When orthorhombic Hf1 Se2 Zr1 (#51) (start: HSE06) is calculated with G0W0 from HSE06 with spin-orbit coupling, the G₀W₀ margin of the topological class is 0.32 eV, the E_inv (G0W0, negative for inverted bands) is -0.61 eV and the persistent inversion energy in the single-shot GW approximation is -0.32 eV.
When CdGa6GeAs8 (F-43m) (start: HSE06) is calculated with G0W0 from HSE06 with spin-orbit coupling, the G₀W₀ margin of the topological class is 0.30 eV, the E_inv (G0W0, negative for inverted bands) is -0.30 eV and the persistent inversion energy in the single-shot GW approximation is -0.30 eV.
We ran G0W0 from HSE06 with spin-orbit coupling on trigonal As4 Bi2 Sn2 Sr1 (#164) (start: HSE06) and found that its G₀W₀ margin of the topological class is 0.47 eV.
When orthorhombic As1 Ru1 Ta1 (#62) (start: HSE06) is calculated with G0W0 from HSE06 with spin-orbit coupling, the G₀W₀ margin of the topological class is 0.63 eV, the E_inv (G0W0, negative for inverted bands) is -0.63 eV and the persistent inversion energy in the single-shot GW approximation is 0.00 eV.
When orthorhombic B2 Hf1 Ru1 (#62) (start: HSE06) is calculated with G0W0 from HSE06 with spin-orbit coupling, the G₀W₀ margin of the topological class is 0.26 eV and the E_inv (G0W0, negative for inverted bands) is 0.26 eV.
We ran G0W0 from HSE06 with spin-orbit coupling on monoclinic As4 Bi1 Cd4 Na1 (#10) (start: HSE06) and found that its G₀W₀ margin of the topological class is 0.19 eV, its E_inv (G0W0, negative for inverted bands) is 0.19 eV and its persistent inversion energy in the single-shot GW approximation is 0.19 eV.
When rhombohedral Bi1 Sb1 (#166) (start: HSE06) is calculated with G0W0 from HSE06 with spin-orbit coupling, the G₀W₀ margin of the topological class is 1.01 eV, the E_inv (G0W0, negative for inverted bands) is -1.80 eV and the persistent inversion energy in the single-shot GW approximation is -1.01 eV.
We ran G0W0 from HSE06 with spin-orbit coupling on orthorhombic Ag1 Bi1 Ca1 (#62) (start: HSE06) and found that its G₀W₀ margin of the topological class is 0.50 eV, its E_inv (G0W0, negative for inverted bands) is -0.50 eV and its persistent inversion energy in the single-shot GW approximation is -0.50 eV.
When chalcopyrite ZnGeSb2 (start: HSE06) is calculated with G0W0 from HSE06 with spin-orbit coupling, the G₀W₀ margin of the topological class is 0.45 eV and the E_inv (G0W0, negative for inverted bands) is 0.45 eV.
When orthorhombic Ba2 Ge1 (#62) (start: HSE06) is calculated with G0W0 from HSE06 with spin-orbit coupling, the G₀W₀ margin of the topological class is 0.15 eV and the E_inv (G0W0, negative for inverted bands) is 0.15 eV.
When rhombohedral Ge1 Po2 Sb2 Te2 (#166) (start: HSE06) is calculated with G0W0 from HSE06 with spin-orbit coupling, the G₀W₀ margin of the topological class is 0.09 eV, the E_inv (G0W0, negative for inverted bands) is -0.09 eV and the persistent inversion energy in the single-shot GW approximation is -0.09 eV.
When LiInGeAs (R-3m) (start: HSE06) is calculated with G0W0 from HSE06 with spin-orbit coupling, the G₀W₀ margin of the topological class is 0.18 eV, the E_inv (G0W0, negative for inverted bands) is 0.18 eV and the persistent inversion energy in the single-shot GW approximation is 0.18 eV.
We ran G0W0 from HSE06 with spin-orbit coupling on tetragonal Sb2 Sn1 Zn1 (#122) (start: HSE06) and found that its G₀W₀ margin of the topological class is 0.36 eV and its E_inv (G0W0, negative for inverted bands) is 0.36 eV.
When CaTlInSb2 (R-3m) (start: HSE06) is calculated with G0W0 from HSE06 with spin-orbit coupling, the G₀W₀ margin of the topological class is 0.41 eV, the E_inv (G0W0, negative for inverted bands) is -0.41 eV and the persistent inversion energy in the single-shot GW approximation is -0.41 eV.
When CdGaBiSe (P63mc) (start: r²SCAN) is calculated with G0W0's levels and their symmetry (from r2SCAN, with HSE06's spin-orbit coupling), the G₀W₀ margin of the topological class is 0.75 eV and the E_inv (G0W0, negative for inverted bands) is -0.75 eV.
We ran G0W0 from HSE06 with spin-orbit coupling on trigonal In1 Sb1 (#164) (start: HSE06) and found that its G₀W₀ margin of the topological class is 0.35 eV, its E_inv (G0W0, negative for inverted bands) is -0.35 eV and its persistent inversion energy in the single-shot GW approximation is 0.00 eV.
We ran G0W0 from HSE06 with spin-orbit coupling on cubic Ge3 Sb2 Se3 (#221) (start: HSE06) and found that its G₀W₀ margin of the topological class is 0.74 eV.
When SrSn3Se4 (Pm-3m) (start: HSE06) is calculated with G0W0 from HSE06 with spin-orbit coupling, the G₀W₀ margin of the topological class is 0.01 eV, the E_inv (G0W0, negative for inverted bands) is -0.16 eV and the persistent inversion energy in the single-shot GW approximation is -0.01 eV.
We ran G0W0 from HSE06 with spin-orbit coupling on orthorhombic Ag1 Bi2 Cd2 Na3 O1 (#71) (start: HSE06) and found that its G₀W₀ margin of the topological class is 0.95 eV, its E_inv (G0W0, negative for inverted bands) is -0.97 eV and its persistent inversion energy in the single-shot GW approximation is -0.95 eV.
We ran G0W0 from HSE06 with spin-orbit coupling on cubic Mg1 Pt1 Te1 (#216) (start: HSE06) and found that its G₀W₀ margin of the topological class is 0.51 eV, its E_inv (G0W0, negative for inverted bands) is -2.50 eV and its persistent inversion energy in the single-shot GW approximation is -0.51 eV.
When rhombohedral Ba1 Bi1 In2 Sb1 (#166) (start: HSE06) is calculated with G0W0 from HSE06 with spin-orbit coupling, the G₀W₀ margin of the topological class is 0.67 eV, the E_inv (G0W0, negative for inverted bands) is -0.90 eV and the persistent inversion energy in the single-shot GW approximation is -0.67 eV.
When tetragonal In1 Li1 Po2 (#122) (start: HSE06) is calculated with G0W0 from HSE06 with spin-orbit coupling, the G₀W₀ margin of the topological class is 0.78 eV and the E_inv (G0W0, negative for inverted bands) is 0.78 eV.
We ran G0W0 from HSE06 with spin-orbit coupling on tetragonal Bi2 Ge1 Mg1 (#122) (start: HSE06) and found that its G₀W₀ margin of the topological class is 0.23 eV, its E_inv (G0W0, negative for inverted bands) is -0.88 eV and its persistent inversion energy in the single-shot GW approximation is -0.23 eV.
We ran G0W0 from HSE06 with spin-orbit coupling on CaHgGe (Pnma) (start: HSE06) and found that its G₀W₀ margin of the topological class is 0.16 eV, its E_inv (G0W0, negative for inverted bands) is -0.16 eV and its persistent inversion energy in the single-shot GW approximation is -0.16 eV.